Calculated properties

With a mean-field microkinetic model on optB88-vdW//rev-vdW-DF2 (worse than guessing on published processes), we obtain for thermal ALD of platinum films on Pt(111) from Pt(CH3)2(CO)2, with O2 as the second reactant (doses: 10 Pa for 2 s then 100 Pa for 10 s, with 5 s purges) (remark: this model missed its lab check; the model has no sink for the precursor's carbon, so any that stays limits growth; saturation is unsure, as dense layers rebuild the surface; self-limited growth, with solid C favoured) a net Pt deposition per ALD cycle at 100 °C of 3.6 atoms/nm² and a net Pt deposition per ALD cycle at 200 °C of 7.1 atoms/nm².